Computed values

At the r2SCAN+rVV10 level, (PHF₂)(HPOF₂) (P1̄, No. 2) shows a formation energy from the elements of -1.79 eV atom⁻¹.
At the HSE06+D3 level, K₂MnAuF₈ (C2/m, No. 12) shows a formation energy from the elements of -2.35 eV atom⁻¹.
At the DFT (PBEsol) level, scheelite LuCrO₄ shows a formation energy from the elements of -2.61 eV atom⁻¹.
At the DFT (r2SCAN) level, CoOsTaO₆ (P4₂nm, No. 102) shows a formation energy from the elements of -1.91 eV atom⁻¹.
According to r2SCAN+U, K₂Mn₃V₂O₈(OH)₂ (C2/m, No. 12) has a formation energy from the elements of -2.14 eV atom⁻¹.
According to r2SCAN+rVV10, K₃Na₃Tl₂Br₈ (R3̄m, No. 166) has a formation energy from the elements of -1.62 eV atom⁻¹.
At the DFT (PBE) level, Cs₅GdTe₄ (I4̄, No. 82) shows a formation energy from the elements of -1.15 eV atom⁻¹.
At the r2SCAN+rVV10 level, LiNbN₂ (P6₃/mmc, No. 194) shows a formation energy from the elements of -1.11 eV atom⁻¹.
According to DFT (PBE), CuNbRe₂S₄ (P1̄, No. 2) has a formation energy from the elements of -0.56 eV atom⁻¹.
At the r2SCAN+rVV10 level, Sc2ZrS4 (Cmmm) shows a formation energy from the elements of -2.10 eV atom⁻¹.
At the DFT (r2SCAN) level, LiSnN (R3m, No. 160) shows a formation energy from the elements of -0.25 eV atom⁻¹.
According to r2SCAN+U, Ac₂CoTiO₆ (C2/m, No. 12) has a formation energy from the elements of -3.25 eV atom⁻¹.